ZrWN$_2$ (P-6m2, hexagonal), (11-20) facet, t$_{film}$ = 5.5 Å by GGA-PBE -> average nearest-neighbor distance 2.124 Å, height difference between the highest and lowest nuclei in the film 4.388 Å, shortest interatomic distance 2.045 Å
silicon carbide (I-4m2, tetragonal), P on the C site (PC), 1-in-16 doping, with +1% equibiaxial strain parallel to (001) by PBEsol0 (remark: doubtful) -> net spin magnetic moment per cell 0.250 μ_B, largest local spin magnetic moment μ$_{spin}$ 0.005 μ_B
ordered Hf$_{0.5}$Ti$_{0.5}$ (Cm, monoclinic), neutral vacant Hf site (VHf) (site 3 of 3), Hf-rich limit, 36-atom supercell by r²SCAN (remark: doubtful: it includes the strain energy of another functional's geometry) -> formation enthalpy 2.21 eV
L11 NiCu (R-3m, rhombohedral), (10-10) facet, t$_{film}$ = 5.7 Å by vdW-DF-C09 (remark: doubtful: it includes the strain energy of another functional's geometry) -> surface energy 2.85 J/m^2
In5GaP6 (P31m) by PW91 -> calculated bandgap energy 0.58 eV
Al$_3$Ga$_3$As$_4$Sb$_2$ (Cm, monoclinic) by PET-OMat-S (machine-learned potential) -> isotropic shear modulus μ (Hill approximation) 35.13 GPa, modulus of elasticity (Hill average) 87.31 GPa, highest phonon frequency at q = 0 for the cell used in the calculation 335.6 cm⁻¹, formation energy referenced to the Imm2 phases of Al$_3$As$_2$Sb and Ga$_3$As$_2$Sb 1.156 meV atom⁻¹, VRH Poisson's ratio 0.243, calculated Vickers hardness (empirical relation) 5.304 GPa
SiSSe (Pc) by PET-OMAD-S+D3(BJ) (machine-learned potential) -> formation energy from the elements -0.56 eV/atom
Si2GeSn (P-4m2), P substituting for Ge, 1 in 8 by GGA-PBEsol -> energy of substitution 0.52 eV
wurtzite MgO (P63mc), N substituting for O, 6.25% N by r²SCAN -> net spin magnetic moment per cell 1 μ_B, largest local spin magnetic moment μ$_{spin}$ 0.616 μ_B
TiRuSi, (001) film, about 7 Å thick (on the ordered crystal's own axes) by GGA-PBEsol -> calculated bandgap energy 0.00 eV
Zr$_5$Al$_2$C$_3$ (C2/m, monoclinic), neutral vacant C site (VC) (site 2 of 2), 30 atoms/cell by r²SCAN -> density of electronic states g(E) within roughly 0.4 eV on either side of the Fermi level 0.378 states/eV per atom
Ir$_2$PtNiSi$_4$ (Pm, monoclinic), neutral Ir on the Pt site (IrPt), pure-element reservoirs, 32-atom supercell by PET-OMat-S (machine-learned potential) -> formation enthalpy 0.03 eV